Computed values

Crystal & Space group & System & Functional & Remark & Result \\
\hline
USn & R-3m & - & OFR2 & - & DOS within ~0.2 eV of E$_F$ 1.689 states/eV per atom; mean Fermi velocity ⟨v$_F$⟩ 2.749 10⁵ m/s; electron spin polarization in an energy window around E$_F$ 61.66 %; largest local magnetic moment (spin contribution) 1.997 μB; ΔE (vs. P4/mmm phase) -11.73 meV/atom \\
Sr$_5$Bi$_2$OTe & #123 & - & HSE06 & - & elastic stiffness constant C$_{33}$ 71.35 GPa; elastic stiffness constant C$_{44}$ 19.55 GPa; Poisson's ratio ν$_H$ in the Hill approximation 0.234; longitudinal acoustic velocity (polycrystalline average) 3.602 km/s; transverse elastic wave velocity in the polycrystal 2.123 km/s; Debye temperature from elastic constants 217.4 K \\
TiSn2S6 & P-31m & - & r2SCAN+rVV10 & - & density 3.987 g cm⁻³; average nearest-neighbour interatomic distance 2.491 Å; a 6.246 Å; lattice constant c 5.888 Å; avg. NN distance at the Ti site (6 neighbors) 2.471 Å \\
Ir$_2$Ni & #63 & - & r2SCAN & - & bulk modulus 325 GPa \\
CdI2-type ZrTe$_2$ & - & [11$\bar{2}$0]–[1$\bar{1}$00] shear strain: +3.6% & r2SCAN+rVV10 & - & DOS within ~0.2 eV of E$_F$ 0.231 states/eV per atom; mean Fermi velocity ⟨v$_F$⟩ 4.061 10⁵ m/s \\
Fe3Co2Ni & P-3m1 & - & MACE-MPA-0 (machine-learned potential) & - & lowest optical phonon frequency at Γ (imaginary shown as negative) 129.9 cm^-1 \\
Fe7Al & Fm-3m & - & optB86b-vdW & - & E$_f$ 0.0 eV per atom \\
Sr$_2$Si$_3$ & #63 & - & PET-OMat-S (machine-learned potential) & - & E$_f$ -0.4 eV per atom \\
ScBN$_2$ & #160 & - & DSH & - & calculated E$_g$^dir 4.314 eV \\
Sc$_2$Ni$_2$Zn & #71 & 4 GPa & r2SCAN & - & maximum first-shell Ni–neighbour separation r$_{max}$ 2.775 Å; relative change in volume ΔV/V$_0$ -3.230 % \\
RhAu$_3$Cu$_4$ & #139 & - & PBEsol & - & DOS within ~0.2 eV of E$_F$ 0.370 states/eV per atom; shear modulus (VRH average) 51.22 GPa; aggregate Young's modulus Y (VRH) 140.6 GPa; elastic stiffness constant C$_{11}$ 257.5 GPa; elastic stiffness constant C$_{12}$ 127.5 GPa; elastic stiffness constant C$_{13}$ 174.2 GPa \\
MgRuIn & #38 & biaxially strained by -2.4% in the (001) plane & PBEsol & doubtful: the average over energy may be far from the value at the Fermi level itself, and can even change the other way & DOS within ~0.2 eV of E$_F$ 0.457 states/eV per atom \\